Simulation summary

With PBEsol on HSE06 geometries, we obtain for Mn on Ga's site next to Si on Ga's site in wurtzite GaN (P63mc) (charge 0, spin 5/2, about Cs symmetry, nucleus: Mn with 4 N at 2.07 to 2.13 Å, part of the defect and with the most spin) a spin density integrated over the atom's Voronoi cell of 4.357 electrons.
Calculations on Cd on Si's site in beta-Si3N4 (P63/m) (charge -2, no free-carrier scattering, averaged over directions) with PBEsol (partly with r²SCAN force constants) + T-matrix and Boltzmann transport (remark: the same calculation in r2SCAN missed its lab check on dopants that give free carriers; the defect's scattering is probably a little low; this method makes the pure crystal's conductivity far too high) yield a κ$_L$ at room temperature with 1 × 10¹⁷ defects/cm³ of 162 W/m-K, a κ$_L$ at room temperature with 1 × 10¹⁸ defects/cm³ of 153 W/m-K, a lattice thermal conductivity κ$_l$ (300 K, 1e19 defects/cm³) of 111 W/m-K and a lattice thermal conductivity (LTC) with 1 × 10^20 defects/cm^3 at room temperature of 45.4 W/m-K.
Calculations on randomly placed In atoms on Si sites in TiSi2 (Fddd) (2.9 per 100 lattice sites, or 4% of the Si sites, atoms at rest, averaged over directions) with r²SCAN + Kubo-Greenwood on PBEsol geometries yield a residual resistivity ρ$_0$ of 18.3 μΩ-cm and a concentration-normalised residual resistivity of the defects of 6.4 μΩ cm per % of sites.
With binary-encounter-Bethe (BEB) theory on G0W0 levels//ωB97X-D3(BJ), we obtain for gaseous RuEt (name: ethylruthenium) (remark: not checked against measurements; a species has a lower, rearranged form) a total electron impact ionisation cross-section at 8 eV of 0.327 Å², a total electron impact ionisation cross-section at 10 eV of 1.33 Å², a total electron impact ionisation cross-section at 12 eV of 2.60 Å², a total electron impact ionisation cross-section at 15 eV of 4.73 Å², a total electron impact ionisation cross-section at 20 eV of 7.94 Å² and a total electron impact ionisation cross-section at 30 eV of 11.9 Å².
Calculations on the reaction RhCp(CO)2* → RhCp(CO)* + CO* on Rh(211) precovered with 7.3 CO per nm² (1.78 nm² cell) with RPBE//rev-vdW-DF2 yield an activation energy from the adsorbed reactant of 0.14 eV, a transition-state energy referenced to the vapour-phase reactant of -0.04 eV and a coverage-induced shift of the transition-state energy from its clean-surface value, both relative to the gas phase of 2.41 eV.
Calculations on the point defect V$_{\mathrm{Ir}}$ in Al3 Ir1 (P6$_3$/mmc) with r²SCAN + transition-state theory with r²SCAN vibrations (remark: this method missed its lab check on diffusion in compounds; its lowest form is Al vacancy plus Al on Ir's site; a lower path may exist; may depend on the cell's size; may not be converged with the cell's size; uses lower magnetic states in which it wasn't relaxed; the crystal distorts easily, so it may depend on the cell) yield a log10(D$_{defect}$,c / cm² s⁻¹) at 300 °C of -31.2.
With hybrid DFT (HSE06), we obtain for the S$_{\mathrm{O}}$–O$_{\mathrm{i}}$ pair in quartz (silica) (P3$_2$21) (charge +1, spin 1/2, about C1 symmetry, nucleus: O with 1 S at 1.57 Å and 1 Si at 1.69 Å, 1.57 Å from the atom with the most spin) a smallest-magnitude principal value of the ¹⁷O hyperfine tensor of 15.9 MHz, a ¹⁷O HFC principal value A$_{ii}$ (second largest in magnitude) of 16.0 MHz, a ¹⁷O HFC principal value A$_{ii}$ (greatest in magnitude) of -101 MHz and a core-polarization contribution to the ¹⁷O isotropic hyperfine coupling constant of 32.1 MHz.
Calculations on an O atom (bonded to 2 Ga and 1 Zn; to 2 Ga and 2 Zn without the defect; 2.75 Å from the defect) at an O vacancy holding two H (charge +2; as one H on metal and a hydroxyl; the missing O was bonded to 1 In, 1 Ga and 2 Zn; nearest metals Zn at 1.9 Å, Zn at 2.0 Å, Ga at 2.2 Å, In at 2.4 Å and Ga at 3.5 Å) in amorphous mixed oxide of indium, gallium and zinc in the atomic proportions 1:4:1 with HSE06 on r²SCAN geometries (remark: such values missed their lab check; a learned potential made the glass; the structure isn't a minimum in HSE06) yield a ¹⁷O C_Q of 4.90 MHz.
With transition-state theory on r²SCAN on r²SCAN+rVV10 geometries, we obtain for one H2O molecule in amorphous MgAl2O4 (remark: not checked against measurements; a learned potential made the glass; for the intact gas, which may also react with the glass; may be too low, as a cell with no path isn't counted; uncertain by an order of magnitude or more; a real film may be far more permeable; in some cells the gas reacts beyond the saddle) a log10 permeability in mol/(m s Pa) at 25 °C (dilute-gas limit, median of 2 cells) of -57.9, a log10 permeability in mol/(m s Pa) at 200 °C (dilute-gas limit, median of 2 cells) of -42.6 and a log10 permeability in mol/(m s Pa) at 400 °C (dilute-gas limit, median of 2 cells) of -34.9.
With harmonic transition-state theory on RPBE//rev-vdW-DF2, we obtain for the reaction Sc(Me-amd)Cp2* → Sc(CH3NC(CH3)NCH2)Cp2* + H* on Al/Sc-terminated Al3Sc(111) precovered with 3.4 C2H5 per nm² (2.03 nm² cell, Me-amd: N,N'-dimethylacetamidinate) (remark: may be too fast, as any rise to the separated fragments isn't counted; the reactant is unbound in this method, so this means little) a log10 k$_f$(200 °C) in s⁻¹ of -3.9, a log10 k$_f$(300 °C) in s⁻¹ of -1.1 and a log10 k$_f$(400 °C) in s⁻¹ of 1.0.
With rev-vdW-DF2, we obtain for a bilayer of α-In2Se3-type In2Te3 (fourfold side down) on α-In2Se3-type In2Te3 (fourfold side up) in AcBbA BaAcB stacking (sites lettered from the bottom, anions in capitals) (remark: not checked against measurements; sensitive to the choice of valence shells) a vertical distance between the nearest atomic planes of adjacent layers of 3.298 Å.
With r²SCAN molecular dynamics, we obtain for a recoiling W atom in WSe2 (2H polytype, bonded to 6 Se, 150-atom cell at 0 K, at r2SCAN+rVV10's lattice, kicked about 3° off [10-10], 65° from pointing at a bonded neighbour, on a line that passes 1.5 Å from the W atom 2.9 Å ahead, one trajectory after a recoil of 29.7 eV) a recoil atom kinetic energy after 9.12 fs of 27.42 eV, a recoil atom kinetic energy after 13.35 fs of 25.41 eV, a recoil atom kinetic energy after 20.03 fs of 22.44 eV, a recoil atom kinetic energy after 29.56 fs of 18.55 eV, a recoil atom kinetic energy after 44.22 fs of 7.72 eV and a recoil atom kinetic energy after 65.75 fs of 0.92 eV.
With DFT (r2SCAN), we obtain for Co on Si's site in TiSi (Pnma) (rich limits set by the pure elements or spontaneous vacancies, ignoring other compounds) (remark: not checked against measurements) a Co impurity formation energy in the Ti-rich limit, referenced to bulk Co of -0.29 eV and a Co impurity formation energy in the Si-rich limit, referenced to bulk Co of 1.32 eV.
Calculations on an O atom (bonded to 2 In and 1 Zn; to 3 In and 1 Zn without the defect; 3.69 Å from the defect) at an O vacancy holding one H (charge -1; as H on metal; the missing O was bonded to 2 In and 2 Zn; nearest metals In at 1.7 Å, Zn at 1.9 Å, In at 2.1 Å, Zn at 2.4 Å and Ga at 3.4 Å) in non-crystalline InGaZnO$_4$ formed by cooling at 3 kelvin per picosecond with HSE06 on r²SCAN geometries (remark: such values missed their lab check; a learned potential made the glass; it may ionize in a larger cell; metals trap two of the electrons, and in HSE06 such forms are almost never as stable as charge +1) yield a ¹⁷O C_Q of 4.95 MHz.
With PBEsol ΔSCF on r²SCAN geometries, we obtain for the Sc$_{\mathrm{Hf}}$–Y$_{\mathrm{Zr}}$ pair in ordered Hf$_{0.5}$Zr$_{0.5}$O$_2$ (Pc) (polar orthorhombic phase, Hf and Zr in alternate (001) planes, charge 0, atom: Sc with 7 O at 2.08 to 2.26 Å, part of the defect) (remark: such values missed their lab check, which had only other elements) a Sc 2p core-level shift with respect to Sc_Hf in the -1 charge state of 0.05 eV.
Calculations on Si on C's site next to a vacancy of C in 4H-SiC (P63mc) (in its lowest form at each charge) with hybrid DFT (HSE06) (remark: a charge isn't stable at this strain; not checked against measurements) yield a ΔE$_{form}$ (+2% biaxial strain, (001) plane, q = +1, E$_F$ at VBM) of -522 meV.
With DD-r²SCAN, we obtain for the Sn$_{\mathrm{Hf}}$–H$_{\mathrm{i}}$ pair in monoclinic hafnium oxide (net spin 1 μB at charge 0 and 0 μB at charge -1, in a metastable form at charge 0) (remark: one charge is never the lowest (negative U); it has rearranged away from the named sites; such values missed their lab check) a reorganisation energy λ for q = 0, starting at the q = -1 equilibrium geometry of 1.72 eV and a reorganisation energy λ for q = -1, starting at the q = 0 equilibrium geometry of 1.97 eV.
With transition-state theory with Eckart tunneling on PW6B95-D3(BJ)//ωB97X-D3(BJ), we obtain for the gas-phase abstraction Cu(dmap)2 + OH → Cu(CH3N(CH3)CH2C(CH3)O)(dmap) + H2O (dmap: 1-dimethylamino-2-propoxide) (remark: not checked against measurements; spin-contaminated; overstated, as the saddle lies below the reactants) a log₁₀ of the rate coefficient in cm³ molecule⁻¹ s⁻¹ at 100 °C in the high-pressure limit of -9.3, a log₁₀ of the rate coefficient in cm³ molecule⁻¹ s⁻¹ at 200 °C in the high-pressure limit of -9.3, a log₁₀ of the rate coefficient in cm³ molecule⁻¹ s⁻¹ at 300 °C in the high-pressure limit of -9.5 and a log₁₀ of the rate coefficient in cm³ molecule⁻¹ s⁻¹ at 400 °C in the high-pressure limit of -9.9.
With r²SCAN on HSE06 geometries, we obtain for the point defect Ta$_{\mathrm{Al}}$ in aluminum nitride (charge -1, spin 3/2, about Cs symmetry, nucleus: Al with 4 N at 1.85 to 1.91 Å, 3.34 Å from the atom with the most spin) (remark: sensitive to the k-mesh; the isotropic part lacks core polarization) a ²⁷Al Fermi contact coupling A$_{iso}$ of 12.0 MHz and a ²⁷Al anisotropic hyperfine constant b (A∥ = a + 2b) of 0.68 MHz.
With harmonic transition-state theory on r²SCAN+rVV10//rev-vdW-DF2, we obtain for the reaction Al(CH$_3$)$_2$* → Al(CH$_3$)* + CH$_3$* on the Al/Rh termination of RhAl(110) precovered by C at 8.9 per nm² (1.01 nm² cell) (remark: the same calculation in rev-vdW-DF2 missed its lab check on clean surfaces' barriers; the surface itself rearranges; the layer rearranges into a lower form than its reference; the layer has a lower arrangement that the search missed; counts from the reactant's rearranged layer; the top may be too high, as its layer is in a higher form than the reactant's; may include a further rebuilding of the surface; the layer is metastable; no saddle, and the path may rise further) a log10 k$_f$(200 °C) in s⁻¹ of 8.4, a log10 k$_f$(300 °C) in s⁻¹ of 9.3, a log10 k$_f$(400 °C) in s⁻¹ of 10.0 and a 300 °C reverse rate constant per site at unit coverages, log10(k/s⁻¹) of 4.7.
Calculations on SiH$_3$Cl(ad) → SiH$_3$(ad) + Cl(ad) on RuSi(110) (CsCl prototype, Ru/Si-terminated) with CO precoverage 6.2 nm⁻² (0.97 nm² cell) with rev-vdW-DF2 (remark: this method missed its lab check on clean surfaces' barriers; it may split as it lands) yield an activation energy from the adsorbed reactant of 0.80 eV.
Calculations on CH$_3$OH* → CH$_3$* + OH* on Si-terminated Mo$_5$Si$_3$(110) with harmonic transition-state theory on RPBE//rev-vdW-DF2 (remark: a structure isn't fully relaxed) yield a log10 k$_f$(200 °C) in s⁻¹ of 5.1, a log10 k$_f$(300 °C) in s⁻¹ of 6.6, a log10 k$_f$(400 °C) in s⁻¹ of 7.7, a 300 °C reverse rate constant per site at unit coverages, log10(k/s⁻¹) of -5.4 and a common logarithm of the reaction probability per molecule striking the surface from the gas at 300 °C of -11.1.
Calculations on the point defect Al$_{\mathrm{i}}$ in alpha-alumina (R$\bar{3}$c) (charge +3, S6 symmetry, atom: the defect's Al, with 6 O and 2 Al as neighbours) with PBEsol at r²SCAN's lattice yield an Einstein frequency along the stiffest axis (all other atoms fixed) of 639 cm⁻¹.
Calculations on the reaction Pb* + 2 F* + HI(g) → Pb vacancy + PbFI(g) + HF(g) at a top Pb atom (originally bonded to 7 F) on β-PbF$_2$(111) surface (1.35 nm² cell) with rev-vdW-DF2//r²SCAN+rVV10 (remark: r2SCAN+rVV10 missed its lab check on which materials etch; may include a rearrangement of the surface; the vacancy's form may be peculiar to r2SCAN+rVV10) yield a total reaction energy per atom removed of 2.71 eV.
Calculations on the recoil ejection of H from the surface of (100)-oriented Si$_{0.5}$Ge$_{0.5}$ (2×1 reconstruction, starting termination of one H per dimer atom, subsequent HCl uptake of 3.3 nm⁻²) (kick along the outward normal to the H atom, which has 1 H-Ge bond to the surface and lies 2.10 Å below the highest atom, 1.22 nm² cell at 0 K) with RPBE on r²SCAN geometries (remark: not checked against measurements) yield an energy required to fully detach neutral H without re-optimisation of any atomic positions of 2.96 eV.
Calculations on Al solute at the Σ5 (310)[001] STGB in bcc W (substituting for W, 6.3 solute atoms per nm²) with PBEsol + Landauer transport (remark: the same calculation in r2SCAN missed its lab check on pure metals' clean boundaries; the solute changed the boundary's structure; may not be converged) yield a change in specific resistance relative to the clean grain boundary of 1.14 fΩ m², a RA product of 2.17 fΩ m², a R̄ of 67.3 % and an areal Landauer conductance of 0.3103 ×10¹⁵ S/m².
Calculations on CH$_3$CH$_2$CH$_2$* → CH$_3$CHCH$_2$* + H* on Ir(100) with RPBE//rev-vdW-DF2 yield an activation energy from the adsorbed reactant of 0.37 eV.
Calculations on F diffusion in bulk Mo with RPBE (remark: the same calculation in r2SCAN missed its lab check) yield an activation energy of diffusion, E$_a$, with any defect formation energy included of 0.71 eV.
With PBEsol on r²SCAN geometries, we obtain for Ta in solid solution in tungsten carbide (P$\bar{6}$m2) (rich limits set by the pure elements or spontaneous vacancies, ignoring other compounds) (remark: the same calculation in r2SCAN missed its lab check) an equilibrium activation energy for diffusion by the W vacancy mechanism, relative to its most stable site (W-rich limit) of 10.55 eV and a Q (V_W mechanism, equilibrium, C-rich, from the most stable site) of 10.06 eV.
With TASK on r²SCAN geometries, we obtain for InP:Y (F-43m, N_Y = 3.1×10²⁰ cm⁻³, 1.56% of In sites) (periodic array of neutral dopants, at the undoped r2SCAN+rVV10 lattice, no spin-orbit coupling) (remark: the same calculation in HSE06 missed its lab check) a calculated ΔE$_g$ on doping (host-like band edges) of 0.053 eV.
Calculations on the ligand transfer Cl* + Al(CH3)3 → CH3* + AlCl(CH3)2, which hands CH3 to the added Co atom (originally bonded to 4 Cl) on CoCl2(10-14) with one added CoCl2 unit (1.49 nm² cell) with r²SCAN+rVV10 yield a new C–Co bond length in the product of 1.96 Å.
Calculations on the point defect Au$_{\mathrm{Ga}}$ in luzonite Ga$_{0.75}$Al$_{0.25}$As (P$\bar{4}$3m) (an ordered alloy) with r²SCAN with HSE06 band edges yield a lowest stable charge state q of -2 e.